We ran r2SCAN on a Sc$_6$Rh$_2$In(111) slab [Immm, No. 71] and found that its vacuum work function is 3.7 eV.
We ran HSE06+D3 on TlBrF [P4/mbm, No. 127] and found that its mean atomic volume is 27 Å³ per atom.
When the (021) surface of Li2(BF4)F [C2/c] is calculated with r2SCAN (remark: perhaps lowered by a distortion), the surface energy γ is 0.2 J/m2.
When Pb$_2$ZnO$_2$Cl$_2$ [C2/m, No. 12] is calculated with r2SCAN+rVV10, the mean atomic volume is 20 Å³ per atom.